Calculated properties

ThCr2Si2 (I4/mmm) by r2SCAN => magnetization M 0.00 μB per atom
Li2BiS3 (P-1, triclinic) by r2SCAN => magnetization M 0.00 μB per atom
Ag2MgSnTe4 (I-42m, tetragonal) by r²SCAN+rVV10 => magnetization M 0.00 μB per atom
Gd2PtGe2 (C2/m, monoclinic) by r2SCAN (remark: the magnetic order is undecided) => magnetization M 0.00 μB per atom
V2Mn3Ga (P-3m1) by r2SCAN => magnetization M 0.73 μB per atom
Ba2CaB6O12 (R-3, rhombohedral) by r2SCAN => magnetization M 0.00 μB per atom
scheelite-type YCrO4 by r²SCAN+U (remark: the magnetic order is undecided) => magnetization M 0.00 μB per atom
Mg2Rh3Si (R-3m, rhombohedral) by r2SCAN => magnetization M 0.00 μB per atom
C15H8O2NF3 (Cc, monoclinic) by HSE06+D3 => magnetization M 0.00 μB per atom
K2NaAlAs2 (Ibam, orthorhombic) by r2SCAN => magnetization M 0.00 μB per atom
Bi2Sn2S5 (P-3m1, trigonal) by r²SCAN+rVV10 => magnetization M 0.00 μB per atom
CaH4As2O8 (P-1) by r2SCAN => magnetization M 0.00 μB per atom
AgCuAl2Se4 (I-42m, tetragonal) by HSE06 => magnetization M 0.00 μB per atom
BiSbSe3 (Pnma) by HSE06+D3 => magnetization M 0.00 μB per atom
Ba3BiO6 (P21/c, monoclinic) by r²SCAN+rVV10 => magnetization M 0.10 μB per atom
Cd2Si2SbP3 (C2, monoclinic) by r2SCAN => magnetization M 0.00 μB per atom
Y2Fe3Al (R-3m, rhombohedral) by r2SCAN => magnetization M 0.00 μB per atom
La2Ni3Sb4 (P-4m2) by r2SCAN => magnetization M 0.00 μB per atom
LuCoAl (Amm2, orthorhombic) by r2SCAN (remark: the magnetic order is undecided) => magnetization M 0.00 μB per atom
Cs2Cu(SO4)2·6H2O (P21/c) by r²SCAN+U+rVV10 (remark: the magnetic order is undecided) => magnetization M 0.03 μB per atom
PrMn2Si2C (P4/mmm, tetragonal) by r2SCAN (remark: 4f moments left out) => magnetization M 0.00 μB per atom
Ti2MoTl (P4/mmm, tetragonal) by r2SCAN (remark: the magnetic order is undecided) => magnetization M 0.00 μB per atom
CdMnTe2 (R3m, rhombohedral) by r²SCAN+rVV10 => magnetization M 0.00 μB per atom
Fe4Co8GaSi3 (R-3m, rhombohedral) by r2SCAN => magnetization M 1.44 μB per atom
Th2Cu2Pb (P4/mbm) by r2SCAN => magnetization M 0.00 μB per atom
MgCoGe (P4/nmm, tetragonal) by r²SCAN+rVV10 (remark: the magnetic order is undecided) => magnetization M 0.00 μB per atom
Cd3In2Se6 (R3) by r²SCAN+rVV10 => magnetization M 0.00 μB per atom
Na4Sr2SiP4 (Cc, monoclinic) by r2SCAN => magnetization M 0.00 μB per atom
Ti2AsTe2 (R-3m, rhombohedral) by r2SCAN => magnetization M 0.00 μB per atom
chalcopyrite CdSnSb2 by r2SCAN => magnetization M 0.00 μB per atom
Mn2Co3Si (P-3m1, trigonal) by r2SCAN => magnetization M 1.50 μB per atom
Ti2NbSi (P42/n) by PBEsol => magnetization M 0.00 μB per atom